DFT results

Te-doped monoclinic ZrO2 (P21/c) with 3.12% of cation sites substituted, stress-free, one quasi-random Zr31TeO64 cell by r2SCAN+rVV10 -> mean Bader charge on Te atoms 2.50 e, mean Bader charge on Zr atoms 2.68 e, mean Bader charge on O atoms -1.34 e